DFT results

r2SCAN+SOC gives Y5Ti3N8 (I4/mmm) (C2/m order with 58% unlike pairs) (remark: doubtful: it includes the strain energy of another functional's geometry) an energy relative to the R-3m order of 71.96 meV/atom.
MS-B86bl predicts that ScZrP2 (Imma, no. 74) (remark: doubtful: it includes the strain energy of another functional's geometry) has an energy relative to the R-3m order of 0.254 meV/atom.